r2SCAN meta-GGA predicts that MoVMg2O6 [R3] (element: V) has a Vzz(V) of -4.52 10²¹ V/m², an EFG asymmetry parameter η at V of 0.40, a CQ(⁵¹V) of 5.68 MHz and a highest nuclear quadrupole resonance frequency of ⁵¹V of 1.20 MHz.